| Formula | Space group | Functional | Result |
|---|---|---|---|
| La3Ag4Sn4 | Immm, No. 71 | DFT-r2SCAN | lightness in the CIE L*a*b* color space 76; a* value 1; CIELAB b* -3; chroma C* 3 |
| AcBi2O4At | P4/mmm | r2SCAN shifted to the HSE06 gap | zero-frequency electronic refractive index 2.57; electronic dielectric constant 6.62; refractive index at 589 nm 2.71; long-wavelength Δn 0.260; refractive-index anisotropy at 589 nm 0.192; absorption threshold for vertical transitions at α = 1 μm⁻¹ 1.60 eV |
| SrCu4Sn | F-43m, No. 216 | DFT-r2SCAN | conduction-band density-of-states effective mass 0.38 m₀; effective density of states for electrons at room temperature 6e+18 cm^-3; energy difference between the first and second conduction bands 3.11 eV; effective mass of holes 0.42 m₀; mh* (DOS) 2.0 m₀; Nv at room temperature 6.9e+19 cm^-3 |
| Gd5Mg3 | P4/mmm, No. 123 | DFT-r2SCAN | 5d orbital population per Gd atom (occupied states) 2.4; centre of gravity of the occupied Gd 5d states with respect to the Fermi energy -1.20 eV; 4f orbital population per Gd atom (occupied states) 7.0; centre of gravity of the occupied Gd 4f states with respect to the Fermi energy -5.76 eV |
| MnGa | C2/m, No. 12 | DFT-r2SCAN | mean Bader charge on manganese atoms 0.31 e; mean Bader charge on gallium atoms -0.31 e |
| Lu2Pd2O7 | Fd-3m, No. 227 | DFT-r2SCAN | mean Bader basin volume V_Bader of Lu 11.5 Å3; mean Bader basin volume V_Bader of Pd 11.3 Å3; mean Bader basin volume V_Bader of O 11.5 Å3 |
| Ag4MnCl7 | P1, No. 1 | DFT-HSE06 | maximum absolute local magnetic moment on Mn (atomic-sphere integration) 4.47 Bohr magnetons |
| ordered InAs0.25P0.75 | Amm2, No. 38 | r2SCAN+rVV10 | electric field gradient (EFG) Vzz at arsenic nuclei -1.06 ×10²¹ V/m²; As-site field-gradient asymmetry parameter 0.35; unsigned quadrupole coupling constant (QCC) of As 7.95 MHz; highest ν_NQR(As) 4.06 MHz |